First-principles data

r2SCAN+rVV10 gives ordered PbSe0.25S0.75 [R-3m] an avg. Bader vol. (Pb) of 24.7 Å3, an avg. Bader vol. (Se) of 31.6 Å3 and an avg. Bader vol. (S) of 28.3 Å3.

DFT (r2SCAN) predicts that TmPdSn [P-62m] has an avg. Bader vol. (Tm) of 15.8 Å3, an avg. Bader vol. (Pd) of 23.3 Å3 and an avg. Bader vol. (Sn) of 23.8 Å3.

r2SCAN+U+rVV10 predicts that C2H20CuLi2N6O22P6 [P-1] has an avg. Bader vol. (Li) of 3.0 Å3, an avg. Bader vol. (Cu) of 8.9 Å3, an avg. Bader vol. (C) of 4.3 Å3, an avg. Bader vol. (P) of 2.9 Å3, an avg. Bader vol. (O) of 16.9 Å3 and an avg. Bader vol. (N) of 16.9 Å3.

r2SCAN+rVV10 gives BaAgBi [P6_3/mmc] an avg. Bader vol. (Ba) of 28.9 Å3, an avg. Bader vol. (Ag) of 27.6 Å3 and an avg. Bader vol. (Bi) of 41.5 Å3.

DFT (r2SCAN) gives CsGa(SeO3)2 [C2/m] an avg. Bader vol. (Cs) of 36.3 Å3, an avg. Bader vol. (Ga) of 7.1 Å3, an avg. Bader vol. (Se) of 15.8 Å3 and an avg. Bader vol. (O) of 15.1 Å3.

r2SCAN+U gives AgCu(SO4)2 [R-3] an avg. Bader vol. (Ag) of 18.9 Å3, an avg. Bader vol. (Cu) of 7.7 Å3, an avg. Bader vol. (S) of 3.4 Å3 and an avg. Bader vol. (O) of 12.9 Å3.

r2SCAN+U predicts that Sr2NiFeO6 [Fm-3m] has an avg. Bader vol. (Sr) of 14.9 Å3, an avg. Bader vol. (Ni) of 7.1 Å3, an avg. Bader vol. (Fe) of 6.4 Å3 and an avg. Bader vol. (O) of 11.5 Å3.

DFT (r2SCAN) gives Cu2ZnO4 [P-1] an avg. Bader vol. (Cu) of 8.9 Å3, an avg. Bader vol. (Zn) of 9.0 Å3 and an avg. Bader vol. (O) of 11.1 Å3.

DFT (r2SCAN) gives YZrCu3 [Cmcm] an avg. Bader vol. (Y) of 15.3 Å3, an avg. Bader vol. (Zr) of 16.7 Å3 and an avg. Bader vol. (Cu) of 19.0 Å3.

r2SCAN+U gives RbNp2Cl11 [Ibam] an avg. Bader vol. (Rb) of 30.6 Å3, an avg. Bader vol. (Np) of 17.2 Å3 and an avg. Bader vol. (Cl) of 33.7 Å3.

DFT (r2SCAN) gives SrNi4Ge6 [I-42m] an avg. Bader vol. (Sr) of 16.6 Å3, an avg. Bader vol. (Ni) of 12.8 Å3 and an avg. Bader vol. (Ge) of 18.3 Å3.

DFT (r2SCAN) predicts that TaV2P [Cmcm] has an avg. Bader vol. (Ta) of 16.6 Å3, an avg. Bader vol. (V) of 11.2 Å3 and an avg. Bader vol. (P) of 16.6 Å3.